Calculated properties

Compound; Space group; Case; Functional; Remark; Result
baddeleyite-type HfO2; -; ruthenium incorporated on the hafnium sublattice, net spin moment: 0 μB for charge -2, 1 μB for charge -3; HISS; "a lower electronic state was found; one charge is never the lowest (negative U); the carrier changes its orbital on the way; one vibration describes it poorly; such barriers missed their lab check, and real ones can be far lower"; height of the crossing point above the initial-state minimum in the configuration coordinate diagram, electron capture at q = -2 1.06 eV
4H-SiC; -; cadmium incorporated on the silicon sublattice, at the h site of Si, total magnetic moment 1 μ_B for q = -1 and 0 μ_B for q = -2; HSE06; "from an extrapolated curve; such barriers missed their lab check, and real ones can be far lower"; classical barrier for hole capture at charge state -2 (configuration-coordinate diagram) 1.26 eV
beta-Si3N4; -; mercury incorporated on the silicon sublattice, net spin moment: 1 μB for charge -3, 0 μB for charge -4; r2SCAN; "it has rearranged away from the named sites; one charge is never the lowest (negative U); an unsure charge correction; such barriers missed their lab check, and real ones can be far lower"; "height of the crossing point above the initial-state minimum in the configuration coordinate diagram, electron capture at q = -3 0.00 eV; Marcus barrier for electron capture in charge state -3 0.00 eV"
diamond cubic Si; -; magnesium at a substitutional site, net spin moment: 1 μB for charge -1, 0 μB for charge -2; DD-r²SCAN; "the carrier changes its orbital on the way; from an extrapolated curve; such barriers missed their lab check, and real ones can be far lower"; classical barrier for hole capture at charge state -2 (configuration-coordinate diagram) 1.02 eV
alpha-quartz SiO2; P3221; P on Si's site, net spin 1 μB at charge 0 and 0 μB at charge -1, in a metastable form at charge -1; DD-r²SCAN; "one charge is never the lowest (negative U); such barriers missed their lab check, and real ones can be far lower"; "height of the crossing point above the initial-state minimum in the configuration coordinate diagram, electron capture at q = 0 0.06 eV; Marcus barrier for electron capture in charge state 0 0.07 eV"
wurtzite GaN; P63mc, No. 186; cobalt incorporated on the gallium sublattice, net spin moment: 4 μB for charge 0, 3 μB for charge -1; DD-r²SCAN; "from an extrapolated curve; such barriers missed their lab check, and real ones can be far lower"; classical barrier for hole capture at charge state -1 (configuration-coordinate diagram) 0.66 eV
beta-Ga2O3; C2/m, No. 12; nitrogen incorporated on the oxygen sublattice, at the O site with 3 Ga neighbors (average distance 1.87 Å), spin moment 1 μB in the 0 charge state and 0 μB in the -1 charge state, with the -1 charge state in a metastable structure; HISS; such barriers missed their lab check, and real ones can be far lower; "height of the crossing point above the initial-state minimum in the configuration coordinate diagram, electron capture at q = 0 0.05 eV; Marcus barrier for electron capture in charge state 0 0.05 eV"